HISS run on interstitial C near the nitrided SiO2/4H-SiC(11-20) interface, defect bonded to 1 O and 1 Si at q = +2 and to 1 O and 2 Si at q = -1, located in amorphous SiO2 5.3 Å from interface 2 (remark: one site in one model; a metastable level in HSE06; includes a wider rearrangement of the stack; the same calculation in HSE06 missed its lab check) finished: E(+2/+1) − EV in terms of the 4H-SiC valence band edge = 0.73 eV, E(+1/0) − EV in terms of the 4H-SiC valence band edge = 0.08 eV